Computed values

## gas-phase ion-pair formation e⁻ + SiCl2(NMe2)2 → SiCl2(NMe2)⁻ + NMe2⁺ (rearranged) + e⁻
CCSD(T)//ωB97X-D3(BJ) results
remark: not checked against measurements
thermodynamic threshold energy at 0 K: 7.71 eV

## fluorinated m-HfO₂(1̄11) with 18.3 F/nm², ligand transfer F* + SnCl2 → Cl* + SnFCl, which hands Cl to a top Hf atom (originally bonded to 5 F and 3 O), surface area of 1.31 nm² per cell
RPBE//r2SCAN+rVV10 results
remark: not checked against measurements; the starting site has a lower form; the surface is metastable, as it has a lower form
adsorption energy E_ads prior to reaction, with negative values for exothermic adsorption: 0.23 eV
ΔE_rxn (separated reactants → separated products, lowest-energy surface configuration found): 0.79 eV

## zincblende gallium monophosphide (F4̄3m, cubic), substitutional Pt impurity at the Ga site (Pt_Ga), overall spin moment 0 μB when the defect charge is -1, 1 μB when it is -2
DD-r2SCAN results
remark: the spin is unsure; a lower electronic state was found; the carrier changes its orbital on the way; such barriers missed their lab check, and real ones can be far lower
ΔEb for electron capture, q = -1 (classical, from potential energy curves along the configuration coordinate): 0.90 eV
non-radiative electron-capture barrier by Marcus theory, starting from charge state -1: 0.39 eV

## amorphous Ga2O3, O atom (bonded to 3 Ga; 2.61 Å from the defect) at an O vacancy with one H 2.5 Å away (charge -1; as H on metal; the missing O was bonded to 3 Ga; the metals nearest to the vacant site are Ga at 1.1 Å, Ga at 1.6 Å, Ga at 2.5 Å, Ga at 3.1 Å and Ga at 3.4 Å)
LAK on r2SCAN geometries results
remark: such values missed their lab check; a learned potential made the glass; metals trap two of the electrons
C_Q(¹⁷O): 5.24 MHz

## bare, unpassivated (110) In₀.₅Ga₀.₅As, surface In atom (bonded to 3 As, and to F of the adsorbate; 0.5 Å below the adsorbate-free surface's top heavy atom) beside reacted SF6 (split into F3S (with no bond to the surface), F (on In), F (on As) and F (on Ga)), adsorption density 0.69 nm⁻²
HSE06 ΔSCF on r2SCAN+rVV10 geometries results
remark: its lab check passed, but had no case like this; the alloy is an ordered stand-in; other products may be lower
In 3d5/2 binding energy shift relative to the substrate peak: 0.37 eV

## hydroxylated (101) face of α-cristobalite SiO₂ with 4.9 OH nm⁻² present as single silanols, band of the symmetric Hf-Cl stretch of Cl bonded to Hf (one mode per cell) at the reacting site after the step Zn-O-H* + HfCl4 → Zn-O-HfCl3* + HCl (earlier: ZnMe2 binds at O-H and loses Me as CH4, then H2O replaces the grafted group's Me with OH, releasing CH4), in-plane cell area of 1.6 nm²
r2SCAN+rVV10 results
remark: the product may have lower forms
average length of the stretching bonds: 2.341 angstrom
interatomic force constant along the bond axis, from the Cartesian Hessian: 14.1 eV/Å²

## bare RuO2(110), ordered monolayer of the amine C4H11N (R-NH2 → RNH2*, R = butyl), 3.4 molecules per nm², 2 per cell
rev-vdW-DF2 results
remark: r2SCAN+rVV10's magnetism here may be an artefact; without spin, though the layer may be magnetic
number of gauche defects in the chains: 0 per cell
average number of bonds to the surface: 1 per molecule
average N(molecule)–Ru(surface) bond distance: 2.17 angstrom

## diffusion of nitrogen in bulk ruthenium
GGA-PBEsol results
remark: the same calculation in r2SCAN missed its lab check
activation energy of diffusion, Ea, with any defect formation energy included: 1.06 eV

## moly disilicide (P6₂22, hexagonal), C40-type structure, tensile axis [21̄1̄0], uniaxial stress state
r2SCAN meta-GGA results
remark: treated as a metal, though r2SCAN gives it a small gap
true stress at 1% tensile strain: 3.86 GPa
true stress at 2.5% tensile strain: 9.15 GPa
true stress at 5% tensile strain: 16.4 GPa
true stress at 7.5% tensile strain: 22.3 GPa
true stress at 10% tensile strain: 26.7 GPa
true stress at 12.5% tensile strain: 29.8 GPa

## amorphous Al₂O₃/amorphous InGa₃Zn₂O₈ heterostructure, added O atom (bonded to 1 O at 1.46 Å and 3 Al at 2.05 to 2.12 Å; 2.9 Å into the amorphous Al2O3 from the interface) at interstitial O (charge 0; 2.9 Å into the amorphous Al2O3 from the interface) in a stack
PBEsol ΔSCF on HSE06 geometries results
remark: atoms' shifts narrowly missed their lab check; one small model of the interface; includes a wider rearrangement of the stack; a final state kept from drawing electrons into an empty level
O 1s binding energy shift relative to the average inside the defect-free amorphous Al₂O₃: 1.41 eV
initial-state term of the O 1s XPS chemical shift, measured from the mean peak position within the amorphous Al₂O₃ layer of the model without the defect: 1.88 eV
core-hole screening part of the oxygen 1s XPS peak shift from the mean position inside the defect-free amorphous Al₂O₃ layer: -0.47 eV

## atomic F on the Si-terminated NiSi2(111) surface, the most weakly bound atom of an adsorbed layer of 5.9 F atoms/nm² (3 per cell), with the others left on the surface, most stable site
rev-vdW-DF2 results
imaginary vibrational frequency of F in the fixed host (lowest of three modes): 23 cm⁻¹
wavenumber ν̃ of the second highest of three localised fluorine vibrations in a static lattice: 77 1/cm
largest of the three fluorine vibration frequencies in the rigid-lattice approximation: 624 1/cm

## anatase titanium(IV) oxide, substitutional Co impurity at the Ti site (Co_Ti), overall spin moment 4 μB when the defect charge is -1, 3 μB when it is -2
r2SCAN + one-dimensional multiphonon theory with HSE06 coupling results
remark: a real capture probably passes through an excited state; the host also self-traps holes; from an extrapolated curve; other routes probably dominate; such values missed their lab check badly, and real capture can be far faster
direct multiphonon-emission cross section for valence-band hole capture at 300 K, q = -2: 2.8e-19 cm²

## isolated Au adatom on Rh(111) under 1.5% biaxial compressive strain
GGA-PBEsol results
shortest adatom–Rh bond length at the saddle point of the hop with the lowest activation energy: 2.58 angstrom
zTS − z_top(clean) for the lowest-barrier hop: 2.18 angstrom
net atomic charge from Bader analysis at the saddle of the easiest hop: -0.14 e
abs(ms) of the adatom from Hirshfeld partitioning, saddle point of the lowest-barrier hop: 0.00 Bohr magnetons

## rocksalt tantalum(IV) carbide, migration of the B_C–V_C pair, path: the lowest for long-range travel
GGA-PBEsol results
remark: a rival form or path lies close; not checked against measurements
migration volume ΔVm = ∂Em/∂P: 3.9 Å^3
lowest slope of migration energy vs. tensile biaxial strain in the (001) plane among hop orientations: -212 meV/%
dE_m/dε for in-plane biaxial strain, (001) plane (ε > 0 in tension, max. over orientations): -60 meV/%
minimum strain derivative of the migration barrier over orientations, uniaxial stress along [100] (tensile strain positive): -126 meV/%
maximum strain derivative of the migration barrier over orientations, uniaxial stress along [100] (tensile strain positive): 4 meV/%

## gas-phase dissociative electron attachment e⁻ + MoCl4(OMe) → MoCl4⁻ + OCH3
CCSD(T)//ωB97X-D3(BJ) results
remark: not checked against measurements; a large triples correction
thermodynamic threshold energy at 0 K: -0.42 eV

## gas-phase dissociative ionization e⁻ + Ga(SiMe3)Cl2 → GaCl2⁺ + SiMe3 + 2 e⁻
CCSD(T)//ωB97X-D3(BJ) results
remark: not checked against measurements
thermodynamic threshold energy at 0 K: 11.31 eV

## initially bare MgO(100), then modified (O replaced by 2 Cl: 0.7 per nm²), recoil ejection of Cl from the surface, kick along the outward normal to the Cl atom, which has 2 Cl-Mg bonds to the surface and is outermost, 1.41 nm² cell at 0 K, one trajectory after a recoil of 5.393 eV
r2SCAN molecular dynamics results
E⊥(Cl) at t = 9.72 fs: 4.98 eV
E⊥(Cl) at t = 20.41 fs: 4.30 eV
E⊥(Cl) at t = 29.93 fs: 3.84 eV
E⊥(Cl) at t = 42.03 fs: 3.44 eV

## N₂H₄* + I* → NH₂NH* + HI* on Mo(110) predosed to 5.3 I per nm², in-plane cell area 1.12 nm²
harmonic transition-state theory on optB88-vdW//rev-vdW-DF2 results
remark: the same calculation in rev-vdW-DF2 missed its lab check on clean surfaces' barriers; the layer rearranges into a higher form than its reference, and a lower one may exist; the barrier may be too high, as the path starts above the reactants' lowest state
log10 of the forward rate constant in s⁻¹ at 200 °C, per site at unit coverages: -2.7
log10 of the forward rate constant in s⁻¹ at 300 °C, per site at unit coverages: 0.1
log10 of the forward rate constant in s⁻¹ at 400 °C, per site at unit coverages: 2.1

## zirconium(IV) silicate (I4₁/amd, tetragonal), Y–P defect pair (Y_Zr–P_Si), charge +1, spin 1/2, about Cs symmetry, nucleus: Zr with 8 O at 2.06 to 2.28 Å, 2.28 Å from the atom with the most spin
HSE06 hybrid DFT results
remark: the isotropic part lacks core polarization
⁹¹Zr anisotropic hyperfine coupling constant b (A∥ = a + 2b): 0.38 MHz

## zinc-blende GaAs (F-43m), interstitial W, charge +2, spin 1, about C3v symmetry, nucleus: Ga with 4 As at 2.44 to 2.50 Å, 4.69 Å from the atom with the most spin, mean of 3 alike
HSE06 hybrid DFT results
remark: the isotropic part lacks core polarization
⁶⁹Ga isotropic hyperfine coupling: -8.91 MHz
⁶⁹Ga anisotropic hyperfine parameter b (A∥ = a + 2b): -0.50 MHz

## amorphous In-Ga-Zn oxide (In:Ga:Zn = 1:3:2), O atom (bonded to 1 In, 1 Ga and 1 Zn; 3.77 Å from the defect) at interstitial H (charge -1; as H on metal; nearest metals Ga at 1.6 Å, Zn at 2.3 Å, Zn at 2.4 Å, Ga at 2.7 Å and Zn at 3.1 Å)
LAK on r2SCAN geometries results
remark: such values missed their lab check; a learned potential made the glass; usually not the lowest form at this charge
C_Q(¹⁷O): 6.04 MHz

## NiCp(NO) adsorbed on Ni/Si-terminated NiSi(111) precovered with 5.2 Cl per nm², in-plane cell area 1.16 nm²
RPBE//rev-vdW-DF2 results
remark: the same calculation in rev-vdW-DF2 missed its lab check on clean surfaces; the layer rearranges into a higher form than its reference, and a lower one may exist; the search may have missed a lower arrangement of the layer
adsorption energy E_ads (negative = bound): 0.42 eV
shift in adsorption energy vs. the clean surface (positive if weaker): 1.74 eV

## amorphous In-Ga-Zn-O (In:Ga:Zn = 2:3:1), O atom (neighbours Ga at 1.84 Å (which has 4 O), In at 2.20 Å (6 O), In at 2.21 Å (5 O)), quenched, defect-free, sample ID 6, 1 eV broadening applied, energy calibrant: measured ZnO peak
r2SCAN with half a core hole results
remark: such values missed their lab check; a learned potential made the glass
O K-edge absorption onset at a cross section of 0.25 Mb: 531.75 eV
O K-edge XAS centroid (528–548 eV): 538.37 eV
location of the 1st of 5 maxima in the O K-edge absorption cross-section: 533.6 eV
E_peak (O K-edge XAS, 2nd of 5 peaks): 536.8 eV
energy position of peak 3 of 5 in the O K-edge absorption spectrum: 539.5 eV
O K-edge XANES peak energy (peak 4 of 5): 542.5 eV

## single Ni adatom at a close-packed step of Pt(100)
transition-state theory on PBEsol with r2SCAN+rVV10's prefactor results
remark: the same calculation in r2SCAN+rVV10 missed its lab check on barriers
per-path rate constant for adatom hopping on the terrace at 25 °C: 9.3e-06 s⁻¹
per-path rate constant for adatom hopping on the terrace at 100 °C: 0.033 s⁻¹
per-path rate constant for adatom hopping on the terrace at 250 °C: 360 s⁻¹
per-path rate constant for adatom hopping on the terrace at 400 °C: 63000 s⁻¹

## W(CO)₆ on θ-TaN(0001) capped by one full layer of NH standing in for the next N layer, associative (non-dissociative) adsorption at 1.12 nm⁻²
r2SCAN+rVV10 results
remark: an idealized termination
d_min(O_ads···H_surf), nonbonded: 2.45 angstrom

## bixbyite In2O3 (Ia-3), Mg on In's site next to Zn on In's site, in its lowest form at each charge
HSE06 hybrid DFT results
remark: not checked against measurements
hydrostatic strain-induced shift in formation energy for charge state q = 0 at ΔV/V = -1.5%: -120 meV
hydrostatic strain-induced shift in formation energy for charge state q = 0 at ΔV/V = +1.5%: 105 meV
change in defect formation energy at -2% biaxial strain in the (001) plane, most favorable orientation, charge state 0: -343 meV
change in defect formation energy at +2% biaxial strain in the (001) plane, most favorable orientation, charge state 0: 40 meV
ΔE_form (-1% strain, uniaxial stress ∥ [110], q = 0, most stable orientation): -86 meV
ΔE_form (+1% strain, uniaxial stress ∥ [110], q = 0, most stable orientation): 3 meV

## amorphous In-Ga-Zn oxide (In:Ga:Zn = 10:1:1), In atom (bonded to 5 O; to 6 O without the defect; 2.81 Å from the defect) at an O vacancy holding two H (charge +2; as one H on metal and a hydroxyl; the missing O was bonded to 3 In and 1 Ga; nearest metals Ga at 1.8 Å, In at 2.2 Å, In at 2.5 Å, In at 2.8 Å and In at 3.6 Å)
LAK on r2SCAN geometries results
remark: such values missed their lab check, which had only other elements; a learned potential made the glass; includes a lasting rearrangement of the glass
QCC C_Q for In-115: 261 MHz

## GaF₃(011̄2) with one added GaF₃ unit, ligand transfer F* + HCl → Cl* + HF, which hands Cl to the added Ga atom (originally bonded to 6 F), surface area of 2.01 nm² per cell
rev-vdW-DF2//r2SCAN+rVV10 results
remark: r2SCAN+rVV10 missed its lab check on barriers; a barrierless path may exist; a surface atom is also pulled from its site; the saddle may be that of another motion
E(TS) − E(adsorbed state): 0.30 eV
TS energy relative to separated reactants: 0.08 eV
reverse activation energy from the adsorbed products: 1.46 eV

## hydroxylated wurtzite ZnO(101̄0) with 3.0 terminal OH, 3.0 bridging OH and 3.0 H₂O per nm², C atom (in C8H25HfN4; bonded to 3 H and N; one of 8 alike) of reacted Hf(NMe2)4 (turned into C8H25HfN4 (with H from the slab, on O)), adsorption density 0.75 nm⁻²
HSE06 ΔSCF on r2SCAN+rVV10 geometries results
remark: its lab check passed, but had no case like this; other products may be lower
BE(C 1s) relative to E_vac of the surface prior to adsorption (single-line experimental calibration): 290.43 eV

## first transition state in the aqueous cleavage of the Si-N bond of Si(SiH3)3-NHSiH3 (a cluster model of silicon-rich nitride) by HF2⁻, 3 further explicit waters, etchant at 1 mol/L, associative path; at this point: Si-F forms and H transfer
B3LYP-D4/C-PCM results
Si(central)–N(leaving) bond length: 1.905 angstrom
imaginary frequency (absolute value): 414 1/cm
bond-forming Si–F distance: 2.172 angstrom
angle between the forming bond and the leaving-group bond: 178 deg

## 4H-carborundum (P6₃mc, hexagonal), B–Al defect pair (B_Si–Al_Si), 4H polytype, charge -1, spin 1/2, on the hexagonal site of Si and the quasi-cubic site of Si, about Cs symmetry, nucleus: Al with 4 C at 1.97 to 2.02 Å, part of the defect, 3.13 Å from the atom with the most spin
r2SCAN on HSE06 geometries results
remark: the isotropic part lacks core polarization
a_iso(²⁷Al): 3.77 MHz
²⁷Al dipolar hyperfine coupling b (A∥ = a_iso + 2b): 1.80 MHz

## aqueous-phase rupture of the Si–O linkage by the OH⁻ ion in titanium silicate modeled as the cluster SiF₃-OTi(OH)₃, plus 3 explicit H2O, etchant conc. 1 M, proceeding associatively on a path other than the lowest found
ωB97M-V/SMD//B3LYP-D4 results
remark: this method missed its lab check; the metal has fewer neighbors than in many solids, so may react far more easily than its film; the metal may hold too few waters; forms with a further bridge, which can be much lower, were left out
largest free energy barrier at 25 °C measured from the reactants or any preceding minimum: 52.1 kJ mol⁻¹